{"compound": "the gas-phase dissociative ionization e⁻ + AuCl(NH3) → Au(NH3)⁺ + Cl + 2 e⁻", "method": "B2GP-PLYP-D3(BJ)//ωB97X-D3(BJ)", "remark": "not checked against measurements", "0 K thermochemical threshold energy [eV]": 11.14}
{"compound": "amorphous SiO2 with 4.1 F per nm²", "system": "MoCl5 adsorbed, 1.45 nm² cell, gas at 10 Pa", "method": "transition-state theory on HSE06-D3(BJ)//r2SCAN+rVV10", "remark": "not checked against measurements; one patch of a glass that a learned potential made; the slab has a lower form", "lg θ_eq for molecular adsorption at 250 °C, with no reactions considered": -5.6}
{"compound": "amorphous In-Ga-Zn oxide (In:Ga:Zn = 4:1:1)", "system": "H atom (neighbours Zn at 1.76 Å (which has 4 O), In at 2.07 Å (5 O), In at 2.07 Å (5 O); nearest O at 2.58 and 2.72 Å) at an O vacancy holding one H (charge -1; as H on metal; the missing O was bonded to 3 In and 1 Zn; nearest metals Zn at 1.6 Å, In at 2.1 Å, In at 2.2 Å, In at 3.6 Å and In at 3.7 Å)", "method": "LAK on r2SCAN geometries", "remark": "such values missed their lab check, which had only other elements; a learned potential made the glass; it may ionize in a larger cell; metals trap two of the electrons, and in HSE06 such forms are almost never as stable as charge +1; includes a lasting rearrangement of the glass", "²H quadrupolar coupling constant (C_Q) [MHz]": -0.029, "asymmetry parameter η of the electric field gradient tensor": 0.63}
{"compound": "4H-silicon carbide", "system": "La-for-Si substitution, 4H structure, k site of the Si sublattice, defect charge -1, 1e20 defects per cm³, phonon-carrier scattering excluded, isotropic average", "method": "PBEsol (partly with r2SCAN force constants) + T-matrix and Boltzmann transport", "remark": "the same calculation in r2SCAN missed its lab check on dopants that give free carriers; the defect's scattering is probably a little low; from a small supercell, whose images affect the defect strongly", "lattice thermal conductivity κ_L at 200 K [W/mK]": 159, "lattice thermal conductivity κ_L at 400 K [W/mK]": 99.5, "lattice thermal conductivity κ_L at 600 K [W/mK]": 75.0}
{"compound": "gas-phase reaction AsMe2(NH2) → AsMe2 + NH2", "method": "a collision-limit estimate on CCSD(T)//PBE0-D3(BJ)", "remark": "not checked against measurements", "log10 of the upper-bound first-order rate constant (s⁻¹) in the high-pressure limit at 200 °C": -13.4, "log10 of the upper-bound first-order rate constant (s⁻¹) in the high-pressure limit at 300 °C": -8.0, "log10 of the upper-bound first-order rate constant (s⁻¹) in the high-pressure limit at 400 °C": -4.2}
{"compound": "amorphous InGaZnO₄ generated with a cooling rate of 3 K/ps", "system": "O atom (bonded to 1 In and 2 Ga at 1.84 to 2.20 Å), quenched, defect-free, sample ID 2", "method": "r2SCAN with semicore states", "remark": "such values missed their lab check; a learned potential made the glass", "electric quadrupole coupling constant C_Q of the O-17 nucleus [MHz]": 4.68}
{"compound": "H adsorbed on clean Cu(111), coverage 6.1 nm⁻²", "system": "removal of one surface atom as CuH(g), periodic surface cell, 0.66 nm² in area", "method": "rev-vdW-DF2//r2SCAN+rVV10", "remark": "not checked against measurements; an upper bound", "E_rem, lowest value among the sites found, any ligands sourced from the surface [eV]": 3.80}
{"compound": "Al8Mo3", "space_group": "C2/m", "system": "interstitial Mo, having pushed one Al off its site, cell with β = 101°", "method": "r2SCAN + defect scattering theory", "remark": "not checked against measurements; only the initial slope, as a whole at.% may add far less; may not be converged with the cell's size; less reliable, as a host atom has left its site", "direction-averaged residual resistivity per atomic percent in the dilute limit [μΩ cm per at.%]": 10700, "a-axis residual resistivity per atomic percent in the dilute limit [μΩ cm per at.%]": 7820, "dρ_0,b/dc (c → 0) [μΩ cm per at.%]": 14900, "Δρ_0,c per at.% in the dilute limit [μΩ cm per at.%]": 9520}
{"compound": "bare Ru(0001)", "system": "reaction [C5H14NSi]* + Hf(NEtMe)4 → NEtMe* + [C5H14NSi]Hf(NEtMe)3* (Hf(NEtMe)4 = tetrakis(ethylmethylamido)hafnium) at a full inhibitor layer of (dimethylamino)trimethylsilane (bound by SiMe3(NMe2) → SiC5H14N* + ½ H2; 1.9 per nm²), 1.57 nm² cell", "method": "rev-vdW-DF2//r2SCAN+rVV10", "remark": "not checked against measurements", "energy of the adsorbed products relative to the separated reactants [eV]": 0.31}
{"compound": "amorphous hydrogenated silicon carbonitride (a-SiCN:H) containing 39 at.% hydrogen (Si₃₆N₂₂C₂₈H₅₄ model)", "system": "reaction Si-N + H2S → Si-SH + H-N of one molecule with one Si-N bond, one 1.79 Å bond screened for low product energy, nearest neighbours 4 N for the attacked Si and 3 Si for the leaving N, whose remaining bonds lie 112° and 127° from this one", "method": "PBE0-D3(BJ) on r2SCAN+rVV10 geometries", "remark": "not checked against measurements; the glass is a bond-switching model", "encounter complex energy relative to the infinitely separated molecule and glass [eV]": -0.45}
{"compound": "CH₂CNC(ads) on CoSi(100) with Co/Si termination", "method": "r2SCAN+rVV10//rev-vdW-DF2", "remark": "the same calculation in rev-vdW-DF2 missed its lab check; the slab's lower magnetic state isn't used", "E_form (ref. CH₄(g), NH₃(g), H₂(g)) [eV]": 4.72}
{"compound": "isolated Mo adatom on Ta(110) whose top layer contains W at a fraction of 1/4", "method": "r2SCAN+rVV10", "remark": "not checked against measurements; the added element's arrangement is assumed", "activation energy for adatom hopping along the easiest direction [eV]": 1.220}
{"compound": "a-Ta₂O₅ slab with 4.7 surface OH per nm²", "system": "reaction O-H* + Ru(C6H6)(chd) → O-Ru(chd)(C6H6·H)* (Ru(C6H6)(chd) = (benzene)(1,3-cyclohexadiene)ruthenium), 1.27 nm² supercell, gas pressure 10 Pa", "method": "transition-state theory on r2SCAN+rVV10", "remark": "this method missed its lab check on sticking probabilities; a lower path may exist; one patch of a glass that a learned potential made; the slab has a lower form; with estimated vibrations", "log₁₀ of the Arrhenius prefactor for the surface reaction starting from the adsorbed state, in s⁻¹, at 250 °C": 13.0, "log10(k/s⁻¹) from the adsorbed state at 250 °C": -1.3}
{"compound": "amorphous SiBCN (hydrogen content 8 at.%, cell composition Si₂₈B₂₄N₅₄C₈H₁₀)", "system": "reaction B-N + H2O → B-OH + H-N of one molecule with one B-N bond, one bond picked for low E_TS, r = 1.46 Å, attacked B coordination: 2 N + 1 C, leaving N coordination: 1 B + 2 Si at 109°/114° to the bond", "method": "r2SCAN on r2SCAN+rVV10 geometries", "remark": "not checked against measurements; the glass is a bond-switching model; this glass's gap and easiest reactions may be those of defects", "encounter complex energy relative to the infinitely separated molecule and glass [eV]": -0.55}
{"compound": "5-layer stack of WSe2 in AbA BcB CaC AcA CaC stacking", "system": "stacking listed bottom to top, anions in uppercase", "method": "r2SCAN+rVV10", "remark": "not checked against measurements", "Γ-point valence band edge referenced to the upper vacuum level [eV]": -5.081, "layer 1 contribution to the VBM (layers counted from the bottom) [%]": 2, "layer 2 contribution to the VBM (layers counted from the bottom) [%]": 17, "layer 3 contribution to the VBM (layers counted from the bottom) [%]": 39, "layer 4 contribution to the VBM (layers counted from the bottom) [%]": 34, "layer 5 contribution to the VBM (layers counted from the bottom) [%]": 8}
{"compound": "gas-phase dissociation In(allyl)2⁻ → In(allyl)⁻ + allyl", "method": "ωB97M-V//ωB97X-D3(BJ)", "remark": "not checked against measurements", "0 K dissociation energy [eV]": 2.01}
{"compound": "Ga dissolved interstitially in a-SiCN:H with 21% H", "system": "total charge 0, sample mean over the set of cells", "method": "DFT (r2SCAN)", "remark": "not checked against measurements; the glass is a bond-switching model; charge or spin leaves the guest in some cells; the guest binds to a flaw of the glass in some cells", "diffusion barrier for 10 Å of travel starting at the global-minimum site [eV]": 3.52}
{"compound": "gaseous Ta(vinyl)F4", "method": "PBE0-D3(BJ)", "interatomic distance between the central tantalum atom and the carbon atom of the ligand [Å]": 2.114, "shortest Ta-F distance, centre to ligand [Å]": 1.850, "maximum Ta-F distance between the central atom and its ligands [Å]": 1.877, "IAO net atomic charge on the central tantalum atom [e]": 2.08, "atoms-in-molecules (AIM) charge of the central Ta atom [e]": 3.03}
{"compound": "zinc-blende Ge₀.₅Si₀.₅", "system": "Li-for-Ge substitution", "method": "DD-RSH-CAM", "remark": "not converged with the cell's size; a charge may not be stable", "E(1+/1-) - E_VBM [eV]": 0.05, "E_CBM - E(1+/1-) [eV]": 0.96, "E(1-/2-) - E_VBM [eV]": 0.77, "E_CBM - E(1-/2-) [eV]": 0.24}
{"compound": "gaseous Al(allyl)Me2", "system": "name: (allyl)dimethylaluminium", "method": "PBE0-D3(BJ)//ωB97X-D3(BJ)", "remark": "not checked against measurements; the ion is at best metastable", "adiabatic electron affinity [eV]": 0.02, "anion VDE [eV]": 0.94}
{"compound": "the aqueous cleavage of the Si-O bond of Si(CH3)3-OSiH3 (a cluster model of a low-k organosilicate) by HF", "system": "3 further explicit waters, etchant at 1 mol/L, associative path", "method": "PBE0-D3(BJ)/SMD//B3LYP-D4", "remark": "this method missed its lab check", "activation free energy at 25 °C (largest rise from the reactants or any earlier minimum) [kJ/mol]": 111.9, "base-10 logarithm of the per-bond Eyring rate in s⁻¹ at 25 °C and an etchant concentration of 1 mol L⁻¹": -6.8}
{"compound": "Pt₂Al₃", "space_group": "P3̄m1, #164", "system": "Al interstitial", "method": "RPBE + dilute-defect thermodynamics", "remark": "not checked against measurements", "E_f,eff (low T, stoichiometric composition) [eV]": 1.37}
{"compound": "Ir", "space_group": "Fm-3m", "system": "free-standing 1 nm diameter [100] nanowire, 21 atoms per repeat, 300 K, current along the wire", "method": "RPBE on rescaled r2SCAN geometries", "remark": "not checked against measurements", "ballistic-limit conductance (chemical potential shift Δμ = -0.2 eV) [G₀]": 11.7, "ballistic-limit conductance (chemical potential shift Δμ = -0.1 eV) [G₀]": 12.4, "ballistic-limit conductance (chemical potential shift Δμ = +0.1 eV) [G₀]": 6.70, "ballistic-limit conductance (chemical potential shift Δμ = +0.2 eV) [G₀]": 7.08}
{"compound": "amorphous In-Ga-Zn oxide (In:Ga:Zn = 3:1:2)", "system": "O atom (bonded to 2 In, 1 Ga and 1 Zn; 3.84 Å from the defect) at an O vacancy (charge 0; the missing O was bonded to 1 In and 3 Zn; nearest metals In at 1.7 Å, Zn at 2.0 Å, Zn at 2.3 Å, Zn at 2.5 Å and Zn at 3.4 Å)", "method": "DFT (r2SCAN)", "remark": "such values missed their lab check; a learned potential made the glass; it may ionize in a larger cell", "electric quadrupole coupling constant C_Q of the O-17 nucleus [MHz]": 3.10, "asymmetry parameter η of the electric field gradient tensor": 0.29}
{"compound": "o-hafnium oxide", "space_group": "Pca2₁, #29", "system": "vacant O site, charge +1, spin 1/2, on the O site with 3 Hf at a mean 2.10 Å, about C1 symmetry, nucleus: O with 3 Hf at 2.01 to 2.19 Å, 3.73 Å from the atom with the most spin", "method": "r2SCAN on HSE06 geometries", "remark": "the electron may be partly the host's own", "¹⁷O quadrupolar coupling constant C_Q [MHz]": 1.72, "atomic spin population (Voronoi partitioning) [electrons]": 0.037}
{"compound": "OSG network (SiCOH) of composition Si₂₇C₁₈O₄₅H₅₄ with 1.5 silicon atoms per CH3 group", "system": "one HCl molecule, at rest in the lowest-energy site of one cell, centered 3.13 Å from the nearest atom of the pristine glass, shortest contact H–O 1.93 Å", "method": "r2SCAN+rVV10", "remark": "the glass is a bond-switching model", "rigid-host harmonic ω_max of the guest [1/cm]": 2710, "harmonic wavenumber ν̃ of the 2nd highest guest mode in a rigid glass matrix [1/cm]": 460, "rigid-host harmonic frequency ω of guest mode 3 (in descending order of frequency) [1/cm]": 370, "4th highest guest harmonic frequency in the frozen-host approximation [1/cm]": 100, "5th highest guest harmonic frequency in the frozen-host approximation [1/cm]": 80, "6th highest guest harmonic frequency in the frozen-host approximation [1/cm]": 40}
{"compound": "CH₂NH₂* → CH₂NH* + H* step on the Si-terminated IrSi(011) slab (axes b < a < c)", "method": "optB88-vdW//rev-vdW-DF2", "remark": "not checked against measurements", "reaction energy relative to isolated adsorbed species, without coadsorbate interactions [eV]": 0.13}
{"compound": "amorphous Ga-Zn oxide (Ga:Zn = 1:2)", "system": "Zn atom (bonded to 4 O; 3.34 Å from the defect) at interstitial H (charge -1; as a hydroxyl; nearest metals Ga at 2.3 Å, Zn at 2.4 Å, Ga at 2.7 Å, Ga at 2.8 Å and Zn at 2.9 Å)", "method": "DFT (r2SCAN)", "remark": "not checked against measurements; a learned potential made the glass; metals trap two of the electrons, and in HSE06 such forms are almost never as stable as charge +1; without the cell's charged background, about 0.2 eV higher per unit of positive charge; with the core hole its sign may differ", "Zn 1s binding energy shift in the initial-state approximation, relative to the Zn mean in the pristine film [eV]": 0.41, "initial-state contribution to the Zn 1s binding energy shift, referenced to the same atom with no defect present [eV]": 0.14}
{"compound": "the reaction Al(N(CH3)2)3Cl* → Al(N(CH3)2)2Cl* + N(CH3)2* on Al-terminated Al3Ta(110)", "method": "optB88-vdW//rev-vdW-DF2", "remark": "this method puts whole depositions too far uphill", "reaction energy relative to isolated adsorbed species, without coadsorbate interactions [eV]": -0.92}
{"compound": "α-AlF₃(011̄2) with one extra AlF₃ formula unit", "system": "reaction Al(CH3)2* + F* + Al(CH3)3(g) → Al(CH3)3* + AlF(CH3)2(g) at the added Al atom (originally bonded to 5 F), periodic surface cell, 1.92 nm² in area", "method": "HSE06-D3(BJ)//r2SCAN+rVV10", "remark": "not checked against measurements; a state may be metastable", "reaction energy of ligand uptake [eV]": 0.81}
{"compound": "an isolated pair of neutral C and Rh atoms", "system": "lowest electronic state found, relative to the separate atoms", "method": "scalar-relativistic MP2", "remark": "not checked against measurements; far from CCSD(T), as second order isn't enough", "E_int at R = 1.3 Å [eV]": -3.688, "E_int at R = 1.4 Å [eV]": -6.468}
{"compound": "H-terminated Si(100)-(2×1), one H per surface dimer atom", "system": "reaction Si-H* + Hf(NEtMe)4 → Si-Hf(NEtMe)3* + HNEtMe (Hf(NEtMe)4 = tetrakis(ethylmethylamido)hafnium), 1.18 nm² of surface per supercell", "method": "r2SCAN+rVV10", "remark": "not checked against measurements", "energy of the adsorbed products relative to the separated reactants [eV]": -0.51, "ΔE, separated reactants → separated products [eV]": -0.22, "product desorption energy [eV]": 0.29}